Simulation summary

| Compound | Method | Remark | Result |
|---|---|---|---|
| amorphous 85.7HfO2·14.3Lu2O3 | r2SCAN with HSE06's shift | a learned potential made the glass | computed Tauc gap 5.537 eV; refractive index at 633 nm 2.055 |
| amorphous 58.4HfO2·29.2SiO2·12.4La2O3 | r2SCAN with HSE06's shift | a learned potential made the glass | computed Tauc gap 5.790 eV; refractive index at 633 nm 1.935 |
| amorphous 74SiO2·16GeO2·10SrO | r2SCAN with HSE06's shift | a learned potential made the glass | computed Tauc gap 5.635 eV; refractive index at 633 nm 1.534 |
| amorphous Ge28Te36Se36 | r2SCAN with HSE06's shift | a learned potential made the glass; this method failed a lab check: Tauc gap, between like materials | computed Tauc gap 1.054 eV |
| amorphous Ga5Ge12Sb11Te72 | r2SCAN with HSE06's shift | a learned potential made the glass; this method failed a lab check: Tauc gap, between like materials | computed Tauc gap 0.589 eV |
| amorphous 34.2Nb2O5·65.8TiO2 | r2SCAN with HSE06's shift | a learned potential made the glass | computed Tauc gap 4.083 eV; refractive index at 633 nm 2.304 |
| amorphous 75.4TiO2·9.3Nb2O5·15.3GeO2 | r2SCAN with HSE06's shift | a learned potential made the glass | computed Tauc gap 4.077 eV; refractive index at 633 nm 2.274 |
| amorphous 29.9Al2O3·45.5HfO2·24.7SiO2 | r2SCAN with HSE06's shift | a learned potential made the glass | computed Tauc gap 6.015 eV; refractive index at 633 nm 1.790 |
| amorphous Al50Y28Sc13La9 oxide | r2SCAN with HSE06's shift | a learned potential made the glass | computed Tauc gap 5.923 eV; refractive index at 633 nm 1.860 |
| amorphous Si31In11Te58 | r2SCAN with HSE06's shift | a learned potential made the glass; this method failed a lab check: Tauc gap, between like materials | computed Tauc gap 1.118 eV |
| amorphous Sb55P8Se25S12 | r2SCAN with HSE06's shift | a learned potential made the glass; this method failed a lab check: Tauc gap, between like materials | computed Tauc gap 0.606 eV |
| amorphous Ge37As14Te29Se20 | r2SCAN with HSE06's shift | a learned potential made the glass; this method failed a lab check: Tauc gap, between like materials | computed Tauc gap 0.700 eV |
| amorphous 35.9GeO2·29.3TiO2·26.1SiO2·8.7Ta2O5 | r2SCAN with HSE06's shift | a learned potential made the glass | computed Tauc gap 4.775 eV; refractive index at 633 nm 1.784 |
| amorphous 64.8Al2O3·25.7Y2O3·9.5SrO | r2SCAN with HSE06's shift | a learned potential made the glass | computed Tauc gap 5.751 eV; refractive index at 633 nm 1.766 |
| amorphous 62.3HfO2·13.2Nb2O5·18TiO2·6.6Al2O3 | r2SCAN with HSE06's shift | a learned potential made the glass | computed Tauc gap 4.338 eV; refractive index at 633 nm 2.143 |
| amorphous Si0.82Y0.12Al0.06O0.657N0.836 | r2SCAN with HSE06's shift | a learned potential made the glass | computed Tauc gap 4.638 eV; refractive index at 633 nm 1.897 |
| amorphous 56.2Ta2O5·43.8MgO | r2SCAN with HSE06's shift | a learned potential made the glass | computed Tauc gap 4.683 eV; refractive index at 633 nm 2.052 |
| amorphous La60Al21Zr10Ta9 oxide | r2SCAN with HSE06's shift | a learned potential made the glass | computed Tauc gap 5.259 eV; refractive index at 633 nm 2.011 |
| amorphous Si0.94Zr0.06O0.096N1.27 | r2SCAN with HSE06's shift | a learned potential made the glass | computed Tauc gap 3.579 eV; refractive index at 633 nm 2.064 |
| amorphous Hf0.41Zr0.35Al0.24O1.611N0.179 | r2SCAN with HSE06's shift | a learned potential made the glass | computed Tauc gap 4.263 eV; refractive index at 633 nm 2.120 |
| amorphous Al57Ta43 oxide | r2SCAN with HSE06's shift | a learned potential made the glass | computed Tauc gap 4.902 eV; refractive index at 633 nm 1.913 |
| amorphous Nb43Si35Ti22 oxide | r2SCAN with HSE06's shift | a learned potential made the glass | computed Tauc gap 4.316 eV; refractive index at 633 nm 1.951 |
| amorphous Si0.89Sr0.11O0.532N0.905 | r2SCAN with HSE06's shift | a learned potential made the glass | computed Tauc gap 4.726 eV; refractive index at 633 nm 1.858 |
| amorphous 50CaO·50SiO2 | r2SCAN with HSE06's shift | a learned potential made the glass | computed Tauc gap 6.249 eV; refractive index at 633 nm 1.640 |
| amorphous (ZrO2)0.79(HfO2)0.21 | r2SCAN with HSE06's shift | a learned potential made the glass | computed Tauc gap 5.062 eV; refractive index at 633 nm 2.178 |
| amorphous 47.5TiO2·13.7Nb2O5·27.5PbO·11.2La2O3 | r2SCAN with HSE06's shift | a learned potential made the glass | computed Tauc gap 3.811 eV; refractive index at 633 nm 2.248 |
| amorphous As19Sb33Te48 | r2SCAN with HSE06's shift | a learned potential made the glass; this method failed a lab check: Tauc gap, between like materials | computed Tauc gap 0.603 eV |
| amorphous Si54Al28P18 oxide | r2SCAN with HSE06's shift | a learned potential made the glass | computed Tauc gap 7.130 eV; refractive index at 633 nm 1.480 |
| amorphous 55La2O3·25Al2O3·20Nb2O5 | r2SCAN with HSE06's shift | a learned potential made the glass | computed Tauc gap 4.797 eV; refractive index at 633 nm 2.003 |
| amorphous 42.9B2O3·57.1SiO2 | r2SCAN with HSE06's shift | a learned potential made the glass | computed Tauc gap 7.908 eV; refractive index at 633 nm 1.461 |
| amorphous 40.2HfO2·34.5MgO·14.9Al2O3·10.3TiO2 | r2SCAN with HSE06's shift | a learned potential made the glass | computed Tauc gap 4.430 eV; refractive index at 633 nm 1.910 |
| amorphous Zr0.9Hf0.1O1.742N0.172 | r2SCAN with HSE06's shift | a learned potential made the glass | computed Tauc gap 3.988 eV; refractive index at 633 nm 2.260 |